Calculated properties

c-Si, Liᵢ–V_{Si}, defect charge +1, total spin 1, approximate point group Cs by r²SCAN on HSE06 geometries => spin population summed over all Li atoms 0.29 electrons, spin population summed over all Si atoms 1.71 electrons